First-principles data

Task: estimate the DFT (r2SCAN) result for Nb5Pd4P4 in I4/m.
Answer: net magnetization 0.00 μB per atom

Task: estimate the DFT (r2SCAN) result for SrCu2S2 in I4/mmm.
Answer: net magnetization 0.00 μB per atom